- Sc6BiTe3 (P21/m): r2SCAN density 5.59 g/cm³, energy above competing phases 132 meV/atom, cohesive energy 4.21 eV/atom, states at Fermi level 0.54 per eV per atom
- Ba3V2O7 (I4/mmm): HSE06 theoretical band gap 2.19 eV
- HgK2O2 (I4/mmm): r2SCAN+rVV10 theoretical band gap 2.37 eV
- Cd2SnS4 (I-42m), (211) surface: r2SCAN surface energy 0.44 J/m²
- GaHo3O6 (Cmc21): G0W0@r2SCAN (remark: 4f levels left out) theoretical band gap by G0W0 5.97 eV
- Sc7Hf16TiN16 (Fmmm): r2SCAN magnetic moment 0.00 μB per atom
- Ga2Co21B6 (Fm-3m), (110) face: r2SCAN surface energy 2.49 J/m²
- Co2CaP2 (I4/mmm): r2SCAN volume 14.1 Å³ per atom
- SnBa8Ge7O24 (P1): HSE06 magnetic moment 0.00 μB per atom
- Hf4CN2 (C2/m): r2SCAN magnetic moment 0.00 μB per atom
- In4La (Cmmm): r2SCAN density 7.37 g/cm³, energy above competing phases 17 meV/atom, cohesive energy 3.17 eV/atom, states at Fermi level 0.40 per eV per atom
- Ge38BiSb7I8 (R3): HSEsol formation energy -0.09 eV per atom
- Sn5Li13 (P-3m1): r2SCAN+rVV10 magnetic moment 0.00 μB per atom
- Zn3Rh2Li (Cmmm), (131) face: RPBE adsorption energy of CO by RPBE -1.85 eV
- Rh7Nb3 (Cmmm): r2SCAN+rVV10 shear modulus 129 GPa, Young's modulus 335 GPa
- Al3Mn (I4/mmm), (112) face: PET-MAD, on structures that it relaxed and DFT didn't (remark: on (112), C next to Al and Mn, H to Mn) energy of CH4's fragments side by side by a learned potential, which relaxed the structures 0.51 eV
- Ta2NbTe6 (Cm): r2SCAN+D4 magnetic moment 0.00 μB per atom
- Zr4HO (I41md), (110) surface: r2SCAN work function 3.96 eV
- Sn3Ti5 (Pnma), no spin: r2SCAN+rVV10 theoretical band gap 0.00 eV
- MgTa2N3 (P63/mcm): r2SCAN shear modulus 220 GPa, Young's modulus 529 GPa
- Sr4Ca11CdO16 (I4/mmm): r2SCAN0 magnetic moment 0.00 μB per atom
- CuPdLi (P3m1): r2SCAN shear modulus 36 GPa, Young's modulus 96 GPa
- Ir3Sc5 (P63/mcm), (0001) face: r2SCAN work function 3.27 eV
- V5Te4 (C2/m), no spin: r2SCAN+rVV10 volume 20.3 Å³ per atom